* wurtzite HgS (P6_3mc): Stillinger-Weber (force field) shear modulus (VRH average) 24.23 GPa, polycrystalline Young's modulus (Hill) 65.04 GPa, C11 102.7 GPa, C12 54.01 GPa, C13 49.00 GPa, C33 107.7 GPa
* Ta4WCN4 (P3m1): DFT-LDA formation energy per atom -1.15 eV/atom
* SiAsCl (Ima2), P = 0.5 GPa: PBE+D3(BJ) distance from Cl to its farthest first-shell neighbor 2.349 angstrom, volume change -3.763 %
* Ti2CN (Pmm2): r2SCAN meta-GGA average volume per atom 10.3 Å³/atom
* SnZnO2 (P4mm): DFT-LDA computed energy gap 1.40 eV
* high quartz (SiO2): GGA-PBEsol D_calc 2.372 g/cm^3, nearest-neighbor distance averaged over all atoms 1.625 angstrom, unit-cell edge length c 5.588 angstrom, minimum pair distance r_min around Si sites 1.625 angstrom; vs lab value: density = 2.52 g/cm³ (high-temperature quartz, high-temperature form), a = 5, c = 5.5 Å (β-quartz)
* TiIr2Al (P4/mmm): r2SCAN meta-GGA mean density of states in a window of roughly ±0.2 eV centred on EF 0.350 states/eV per atom, average Fermi velocity 5.486 10⁵ m/s, shear modulus (VRH average) 120.0 GPa, polycrystalline Young's modulus (Hill) 309.8 GPa, C11 384.3 GPa, C12 192.8 GPa
* ordered Cd0.5Hg0.5S0.5Se0.5 (P3m1): WC formation energy per atom -0.40 eV/atom